Calculated properties

rhombohedral FeO$_6$RhSr$_2$ (R$\bar{3}$, #148) was studied in r2SCAN+U, where its resistivity times mean free path along worst axis equals 30.2 ×10⁻¹⁶ Ω m² and its spin polarisation of current equals -100 %.
Within r2SCAN, orthorhombic In$_2$Pd$_2$Zr (Pmmn, #59) is found to have a resistivity times mean free path along worst axis of 59.5 ×10⁻¹⁶ Ω m².
Within r2SCAN, hexagonal Al$_4$Si$_2$Y$_3$ (P$\bar{6}$2m, #189) is found to have a resistivity times mean free path along worst axis of 39.1 ×10⁻¹⁶ Ω m².
Within r2SCAN, orthorhombic Mn$_2$Si (Immm, #71) is found to have a resistivity times mean free path along worst axis of 20.7 ×10⁻¹⁶ Ω m².
tetragonal AuCa$_5$Pd$_4$ (P4/mmm, #123) was studied in r2SCAN, where its resistivity times mean free path along worst axis equals 21.2 ×10⁻¹⁶ Ω m².
monoclinic LaRu$_2$Si$_4$Y (Pm, #6) was studied in r2SCAN, where its resistivity times mean free path along worst axis equals 29.0 ×10⁻¹⁶ Ω m².
Within r2SCAN, tetragonal AgCrPd$_6$ (P4/mmm, #123) is found to have a resistivity times mean free path along worst axis of 13.9 ×10⁻¹⁶ Ω m².
Ba2SrPd4Sb3 (P-4m2) was studied in r2SCAN+rVV10, where its resistivity times mean free path along worst axis equals 51.7 ×10⁻¹⁶ Ω m².
Within r2SCAN+rVV10, Ba3Te2 (R-3m) is found to have a resistivity times mean free path along worst axis of 348 ×10⁻¹⁶ Ω m² and a spin polarisation of current of 63 %.
Within r2SCAN, tetragonal CrNb$_4$Ru$_3$ (P4/mmm, #123) is found to have a resistivity times mean free path along worst axis of 15.2 ×10⁻¹⁶ Ω m² and a spin polarisation of current of -3 %.
orthorhombic Ga$_4$Ir$_3$Ru (Pmmm, #47) was studied in r2SCAN, where its resistivity times mean free path along worst axis equals 17.5 ×10⁻¹⁶ Ω m².
tetragonal Al$_3$LiNi$_4$ (P4/mmm, #123) was studied in r2SCAN, where its resistivity times mean free path along worst axis equals 8.93 ×10⁻¹⁶ Ω m².
Within r2SCAN+rVV10, Ba2PdGa (R3m) is found to have a resistivity times mean free path along worst axis of 52.0 ×10⁻¹⁶ Ω m² and a spin polarisation of current of -32 %.
Within r2SCAN, orthorhombic GeNb$_2$Pd$_8$ (Immm, #71) is found to have a resistivity times mean free path along worst axis of 83.8 ×10⁻¹⁶ Ω m².
trigonal Al$_2$C$_2$Cr$_3$Ti (P3m1, #156) was studied in r2SCAN, where its resistivity times mean free path along worst axis equals 255 ×10⁻¹⁶ Ω m².
Within r2SCAN, tetragonal Ir$_4$ScSn$_3$Sr$_2$ (P$\bar{4}$m2, #115) is found to have a resistivity times mean free path along worst axis of 38.5 ×10⁻¹⁶ Ω m².